| compound | space group | theory | mean La–neighbor distance (7 nearest neighbors) [Å] | mean Lu–neighbor distance (7 nearest neighbors) [Å] |
|---|---|---|---|---|
| LaLuY2O6 | #6 | GGA-PBEsol | 2.472 | 2.331 |